compound	symmetry	functional	remark	mixing enthalpy with respect to P312 InCdBiCl₆ and P312 InCdBiBr₆ [meV/atom]
InCdBiBr5Cl	P1	rev-vdW-DF2	doubtful: it includes the strain energy of another functional's geometry	0.210